Calculated properties

[RPBE] Si substituting for Co at the Σ5 (310)[001] symmetric tilt grain boundary in fluorite CoSi2, 1.12 solute atoms per nm² (remark: not checked against measurements; a lower structure may exist): energy of segregation from the same kind of site in bulk CoSi2 to the most stable site (negative if bound) = -1.03 eV